Task: estimate the r2SCAN+rVV10 result for Si3As4 (space group P-43m).
Answer: crystal density 4.27 g/cc, signed distance to the hull of all other phases (positive above) 53 meV per atom and atomization energy per atom 3.87 eV atom⁻¹

Task: estimate the DFT-r2SCAN result for inverse spinel magnesium indium oxide (space group Imma).
Answer: crystal density 6.02 g/cc, signed distance to the hull of all other phases (positive above) 33 meV per atom and atomization energy per atom 4.69 eV atom⁻¹

Q: What does DFT-r2SCAN give for Li3LuO3 (space group R-3)?
A: The crystal density is 5.53 g/cc, the signed distance to the hull of all other phases (positive above) is 39 meV per atom and the atomization energy per atom is 5.14 eV atom⁻¹.

Q: What does DFT-r2SCAN give for SrAg2Se2 (space group P-3m1)?
A: The crystal density is 6.17 g/cc, the signed distance to the hull of all other phases (positive above) is 1 meV per atom and the atomization energy per atom is 3.55 eV atom⁻¹.